DFT results

Formula, Space group, Theory, Result
monoclinic Li5Ta3S10, No. 12, r2SCAN, average volume per atom 19.0 Å3/atom
hexagonal TbCd3, No. 194, r2SCAN, formation energy -0.34 eV atom⁻¹